Simulation summary

With hybrid DFT (HSE06), we obtain for substitutional oxygen on the hydrogen site (O_{H}) (1-fold site) in Ca₄Rh₃H₁₂ (space group Im3̄m, No. 229) (site fraction 1/24) (remark: doubtful) an energy of substitution of -3.52 eV. With DFT (PBEsol), we obtain for substitutional zinc on the indium site (Zn_{In}) in Na₅InS₄ (space group P2₁/m, No. 11) (site fraction 1/4) an energy of substitution of 1.53 eV.